crystal	space group	functional	mean sound velocity (Debye average) [km/s]	max. P-wave velocity VP over all directions [km/s]	minimum acoustic velocity v_min over all propagation directions [km/s]	Zac (polycrystalline) [MRayl]	Cahill minimum thermal conductivity κ_min at 300 K [W/m-K]
titanium(IV) oxide-II	-	r²SCAN	5.19	9.75	4.09	39.1	1.51
hafnium(IV) silicate (HfSiO₄)	No. 141	r²SCAN	4.47	8.49	2.78	52.0	1.37
PdBaS₂	No. 63	r²SCAN	2.15	4.25	1.22	18.6	0.47
Y₂EuO₄	No. 227	r²SCAN	3.18	5.84	2.47	32.0	0.87
AgErO₂	No. 166	r²SCAN	2.13	5.96	1.10	36.5	0.70